Compound, Symmetry, Theory, Result
Ca2 In5 Zn3, "Ibam, No. 72", r²SCAN, Bader partial charge averaged over Ca sites 1.41 e; Bader partial charge averaged over Zn sites -0.35 e; Bader partial charge averaged over In sites -0.35 e
Ac2 Al1 Cu1 O6, "P4/mmm, No. 123", r2SCAN shifted to the HSE06 gap, refractive index extrapolated to infinite wavelength 2.59; electronic dielectric constant 6.71; refractive index n (λ = 589 nm) 3.37; optical anisotropy Δn in the long-wavelength limit 0.428; birefringence at 589 nm 1.176; direct absorption onset at α = 1 μm⁻¹ 2.27 eV
N1 O3 Sc3, "P21/m, No. 11", r²SCAN, elastic tensor component C44 110 GPa; elastic tensor component C55 62.7 GPa; elastic tensor component C66 112 GPa; elastic tensor component C15 -6.4 GPa; elastic tensor component C25 -0.4 GPa; elastic tensor component C35 0.6 GPa
F2 H4 O1, "P21/c, No. 14", r2SCAN+rVV10, conduction-band density-of-states effective mass 0.56 m₀; Nc at 300 K 1e+19 per cm³; E_CB2 − E_CB1 1.23 eV; effective mass of holes 6.0 m₀; density of states effective mass of holes 8.5 m₀; Nv at 300 K 6.3e+20 per cm³
Al8 Ca3 Y1, "P3m1, No. 156", r²SCAN, bare Drude plasma energy 4.16 eV; lowest unscreened intraband plasma energy over electric-field directions 4.07 eV; first (lowest) plasmon energy 13.45 eV; Q_LSP (−ε′/ε″) at 633 nm 0.06; solar absorptance of an opaque sample 35 %; T_lum (film thickness 10 nm) 21 %
CaLa2SbN, P4/mmm, r2SCAN+rVV10, La NQCC (absolute value) 155 MHz; position of the highest-frequency peak in the lanthanum NQR spectrum 33.3 MHz; main component Vzz of the EFG tensor at Sb -6.45 ×10²¹ V/m²; (Vxx − Vyy)/Vzz at the Sb site 0.00; Sb NQCC (absolute value) 84.7 MHz; position of the highest-frequency peak in the antimony NQR spectrum 25.4 MHz
Eu2UF8, I4/mmm, r2SCAN+U, bare Drude plasma energy 0.26 eV; lowest unscreened intraband plasma energy over electric-field directions 0.14 eV; first (lowest) plasmon energy 0.17 eV; interband absorption edge 9.25 eV; width of the transparent region above the plasmon frequency 9.07 eV; solar absorptance of an opaque sample 94 %
Ca2 O4 Pt1, "Cmmm, No. 65", r²SCAN, splitting of the top two valence bands 0.48 eV
Ca1 Co2 Ga9, "P6/mmm, No. 191", r²SCAN, 450 nm reflectance 58 %; 550 nm reflectance 61 %; 633 nm reflectance 60 %; 650 nm reflectance 60 %
Ca2 Pd2 Sn3, "C2/m, No. 12", r²SCAN, "resistivity × MFP, worst axis 20.7 ×10⁻¹⁶ Ω m²"
Mo3Rh2Pt2, P-1, r²SCAN, interband part of Im ε(ω) at a photon energy of 3 eV 29; interband part of Im ε(ω) at a photon energy of 5 eV 9.2
Ca2 Cs2 Np1 S6, "C2/m, No. 12", r2SCAN+rVV10, Ca NQCC (absolute value) 1.06 MHz; position of the highest-frequency peak in the calcium NQR spectrum 0.226 MHz